Calculated properties

We ran r2SCAN on an O atom (bonded to 1 In, 1 Ga and 1 Zn; 1.65 Å from the defect) at interstitial H (charge -1; as a hydroxyl; nearest metals Ga at 2.4 Å, Zn at 2.4 Å, Zn at 2.6 Å, Zn at 2.7 Å and Zn at 2.9 Å) in amorphous In-Ga-Zn oxide (In:Ga:Zn = 2:1:2) (remark: such values missed their lab check; a learned potential made the glass; metals trap two of the electrons, and in HSE06 such forms are almost never as stable as charge +1; includes a lasting rearrangement of the glass) and found that its ¹⁷O QCC (C_Q) is 4.44 MHz and its quadrupolar asymmetry parameter ηQ is 0.28.
When an N atom (bonded to 5 Ti at 2.12 to 2.27 Å and 1 Zr at 2.27 Å; in the electrode's outer plane) in a stack of ZrO2 (monoclinic, (010) orientation) between TiN(001) electrode layers is calculated with PBEsol ΔSCF on r2SCAN geometries (remark: atoms' shifts narrowly missed their lab check; one small model of the interface; the stack has a lower, rebuilt form; the stack's own moments are left out), the EB(N 1s) relative to EF, calibrated to one measured peak is 397.23 eV, the N 1s core-level shift relative to the mean binding energy inside the electrode is -0.03 eV, the initial-state N 1s CLS (vs. electrode interior average) is -0.04 eV and the final-state term of ΔEB(N 1s) relative to the mean EB in the electrode interior is 0.01 eV.